Simulation summary

compound & case & functional & remark & result \\
\hline
the reaction Cu(hfac)2(g) + CH3CH2OH(g) → Cu(s) + 2 Hhfac(g) + CH3CHO(g) & Hhfac: hexafluoroacetylacetone (enol), hfac: hexafluoroacetylacetonate & r2SCAN+rVV10//rev-vdW-DF2 & this method missed its lab check, putting depositions too far uphill & reaction energy (electronic) 0.24 eV; reaction free energy ΔG(T = 200 °C, p$_{i}$ = 1 bar for each gas) -0.80 eV; reaction free energy ΔG(T = 300 °C, p$_{i}$ = 1 bar for each gas) -0.99 eV; reaction free energy ΔG(T = 400 °C, p$_{i}$ = 1 bar for each gas) -1.18 eV \\
AlN(10$\bar{1}$0) with one NH$_{2}$ on each surface Al atom and one H on each surface N atom & Cl atom (bonded to Si; accepting an H bond from N; one of 2 alike) of intact adsorbed SiH2Cl2, 1.08 nm⁻² coverage & PBEsol ΔSCF on r2SCAN+rVV10 geometries & not checked against measurements; partly dissociated, with a bond stretched by over 18% & Cl 2p3/2 binding energy shift relative to Cl bonded to Si in gas-phase SiH$_{2}$Cl$_{2}$ -4.72 eV \\